First-principles data

compound	space group	case	method	remark	result	experiment
gas-phase dissociative ionization e⁻ + Ta(NtBu)F3 → TaF3 + NtBu⁺ (rearranged) + 2 e⁻	-	-	r²SCAN-D4//ωB97X-D3(BJ)	not checked against measurements	thermodynamic energy threshold E_thr at 0 K 11.83 eV	-
oxygen vacancy in amorphous In–Ga–Zn–O (In:Ga:Zn = 1:4:1)	-	averaged over sites	HISS	a learned potential made the glass; not checked against measurements; in r2SCAN it would probably ionise first at most sites; a larger cell would probably lower r2SCAN's barrier at most sites	smallest single-jump barrier for the vacancy to move, charge 0 2.39 eV	-
an In dangling bond (backed by two P and one O) near the interface of Al2O3 on In-terminated InP(001)	-	0.4 Å into the InP from interface 2, the lower cation-terminated (001) face of InP against Al2O3, total charge 0, reaction: In• + H2O → In-OH + H	LC-ωPBE	one path at one site in one model; the released atom ends up bonded, not free; not checked against measurements	TS energy referenced to the separated reactants, neutral dangling bond and gas-phase H2O 0.94 eV	-
amorphous mixed oxide of indium, gallium and zinc in the atomic proportions 4:1:1	-	O atom (bonded to 4 In; 3.04 Å from the defect) at an O vacancy holding one H (charge +1; as H on metal; the missing O was bonded to 2 In, 1 Ga and 1 Zn; nearest metals In at 2.1 Å, Ga at 2.1 Å, In at 2.2 Å, Zn at 2.4 Å and Zn at 3.4 Å)	r²SCAN	such values missed their lab check; a learned potential made the glass	C_Q (e²qQ/h) of ¹⁷O 2.50 MHz; EFG tensor asymmetry 0.41	-
hydroxylated wurtzite ZnO(0001), with 5.6 bridging OH per nm², after adsorbing 0.9 HCl per nm²	-	reaction HCl(g) → HCl(surface, split or whole), 1.08 nm² cell	HSE06//r²SCAN+rVV10	not checked against measurements; a rebuilt layer, which a real surface needn't reach; the polar slab has an unscreened field	average ΔE of reaction over the coverage range from zero to the present coverage -2.28 eV	-
HfSiO4	I41/amd, no. 141	nitrogen substituting for oxygen (N_O), charge +2, spin 1/2, about C1 symmetry, nucleus: Hf with 8 O at 2.03 to 2.49 Å, 3.4 Å from the atom with the most spin	DD-PBE0 on HSE06 geometries	a lower, rearranged state exists	∫(ρ↑ − ρ↓) dV over the atom's Voronoi cell 0.004 electrons	-
reaction Ni(CH2CHCH2)(Cp)* + O* → Ni(cyclo[CCHCHCHCH])(CH2CHCH2)* + OH* on Ni(111)	-	-	harmonic transition-state theory on RPBE//rev-vdW-DF2	-	log10 of the reverse rate constant in s⁻¹ at 300 °C, per site at unit coverages -2.8	-
gas-phase dissociation Ti(iPr)Cl3⁻ → Ti(iPr)Cl2 + Cl⁻	-	-	ωB97M-V//ωB97X-D3(BJ)	not checked against measurements	E_diss at 0 K 2.92 eV	-
solid C12H32N4Si (SMILES CC(C)N[Si](NC(C)C)(NC(C)C)NC(C)C)	-	molecular crystal, space group C2, 1 formula unit per primitive cell	rev-vdW-DF2	this method missed its lab check on differences between like compounds; probably too high, as the crystal has no thermal expansion or disorder	entropy change from crystal to vapour at 298 K and a pressure of 1 bar 258 J/(mol K)	-
amorphous form of Ga2O3	-	O atom (bonded to 3 Ga; 3.22 Å from the defect) at interstitial H (charge -1; as a hydroxyl; nearest metals Ga at 2.5 Å, Ga at 2.6 Å, Ga at 2.6 Å, Ga at 2.7 Å and Ga at 3.0 Å)	r²SCAN	such values missed their lab check; a learned potential made the glass; metals trap two of the electrons, and in HSE06 such forms are almost never as stable as charge +1	C_Q (e²qQ/h) of ¹⁷O 5.72 MHz; EFG tensor asymmetry 0.28	-
reaction Ru(acac)2(CO)2(g) + 3/2 SiH3Cl(g) → RuSi(s) + 4/5 CH2CCCCH2(g) + 1/2 SiHCl3(g) + 2 CH3CHO(g) + 4 CO(g) + 17/5 H2(g)	-	acac: acetylacetonate	optB88-vdW//rev-vdW-DF2	this method missed its lab check, putting depositions too far uphill	electronic contribution to the reaction energy 7.72 eV; reaction Gibbs energy at 200 °C with all gaseous species at partial pressures of 1 bar 0.97 eV; reaction Gibbs energy at 300 °C with all gaseous species at partial pressures of 1 bar -0.25 eV; reaction Gibbs energy at 400 °C with all gaseous species at partial pressures of 1 bar -1.46 eV	-
O atom loss from gaseous Si(O)H to form SiH	-	-	CCSD(T)//ωB97X-D3(BJ)	not checked against measurements	bond dissociation energy (BDE) at 0 K 5.96 eV	-
[Ga(H2O)6]³⁺(aq) + C3H6NO3⁻(aq) ⇌ [Ga(C3H6NO3)(H2O)4]²⁺(aq) + 2 H2O	-	ligand, in any protonation state: L-serinate	ωB97M-V/C-PCM//B3LYP-D4 with no outer waters	the same calculation in ωB97M-V/SMD missed its lab check	log stability constant (log₁₀ K) at 25 °C 30.8	-
CoO	R3m, no. 160	-	RPBE//rev-vdW-DF2	has imaginary modes; open d shells are described poorly without a U; only collinear orders in a small cell were searched	net moment m per formula unit 0.00 Bohr magnetons; largest atomic magnetic moment 2.23 Bohr magnetons	CoO (NaCl type, Fm-3m): ordered moment 3.8 μB (for Co, extrapolated to 0 K)
gas-phase dissociative electron attachment e⁻ + InMe(OEt) → In(OEt) + CH3⁻	-	-	ωB97M-V//ωB97X-D3(BJ)	not checked against measurements	thermodynamic energy threshold E_thr at 0 K 0.61 eV	-
Mo(C6H6)2 on Si-terminated Mo3Si(110)	-	-	optB88-vdW//rev-vdW-DF2	the same calculation in rev-vdW-DF2 missed its lab check on binding energies	harmonic Gibbs free energy of adsorption at 10 Pa and 200 °C 0.16 eV; harmonic Gibbs free energy of adsorption at 10 Pa and 300 °C 0.41 eV; harmonic Gibbs free energy of adsorption at 10 Pa and 400 °C 0.65 eV	-